Calculated properties

crystal & space group & case & functional & mean radial displacement of the defect's first coordination shell (positive outward) [Å] & largest host-atom relaxation distance [Å] \\
\hline
TiAl2 & I4/mmm & neutral Ti-on-Al antisite, 27-atom cell & r²SCAN & -0.012 & 0.046 \\
ordered Zr0.5Ti0.5Au3 & C2/m & neutral vacancy on the Au sublattice (V_{Au}) (next to 8 Au, 3 Ti and 1 Zr), 32-atom cell & r²SCAN & -0.079 & 0.538 \\
ordered Mg0.5Zn1.5SnO4 & Imm2 & neutral vacancy on the Zn sublattice (V_{Zn}) (6-fold site), 28-atom cell & r²SCAN & 0.150 & 0.197 \\
Ta3W4Mo & R3 & neutral antisite W on the Ta sublattice (W_{Ta}), 32-atom cell & r²SCAN & -0.011 & 0.034 \\
MgPt2Ni & P4/mmm & neutral antisite Ni on the Pt sublattice (Ni_{Pt}), 32-atom cell & r²SCAN & -0.035 & 0.056 \\
ordered GaP0.625As0.375 & P1 & neutral antisite P on the As sublattice (P_{As}) (site 2 of 3), 32-atom cell & r²SCAN & -0.060 & 0.066 \\
Sc4GeC2Bi & P-6m2 & neutral vacancy on the C sublattice (V_{C}), 32-atom cell & r²SCAN & 0.093 & 0.341 \\
BaPdZnAl & R3m & neutral antisite Zn on the Al sublattice (Zn_{Al}), 32-atom cell & r²SCAN & 0.020 & 0.181 \\
Mg3S2Se & Cc & neutral vacancy on the S sublattice (V_{S}) (site 1 of 2), 72-atom cell & r²SCAN & -0.214 & 0.231 \\
In5GaP6 & Cm & neutral vacancy on the In sublattice (V_{In}) (site 3 of 5), 36-atom cell & r²SCAN & -0.187 & 0.299 \\
Cd6S5Se & R3 & neutral vacancy on the S sublattice (V_{S}) (site 3 of 3), 24-atom cell & HSE & -0.335 & 0.386 \\
Y2AgAl8 & P4/mmm & neutral vacancy on the Y sublattice (V_{Y}), 33-atom cell & r²SCAN & -0.141 & 0.196 \\
Y2AgSn & P4/mmm & neutral vacancy on the Y sublattice (V_{Y}), 32-atom cell & r²SCAN & -0.030 & 0.216 \\
ordered SrTa0.5Nb0.5O3 & P4/mmm & neutral antisite Nb on the Ta sublattice (Nb_{Ta}), 40-atom cell & r²SCAN & 0.024 & 0.025 \\
TaNb3VN5 & Amm2 & neutral Ta vacancy, 50-atom cell & r²SCAN & 0.127 & 0.146 \\
Rh4PtAl5 & P4/mmm & neutral vacancy on the Al sublattice (V_{Al}) (site 3 of 3), 40-atom cell & r²SCAN & -0.023 & 0.119 \\